{"compound": "the aqueous cleavage of the Si-Sb bond of SiH2(OH)-SbH2 (a cluster model of antimony-doped silicon) by HF with H3O⁺", "system": "3 further explicit waters, etchant at 1 mol/L, its parts already together, an alternative to the lowest path found, associative path", "method": "ωB97M-V/C-PCM//B3LYP-D4", "remark": "this method missed its lab check", "activation free energy at 25 °C (largest rise from the reactants or any earlier minimum) [kJ/mol]": 89.6}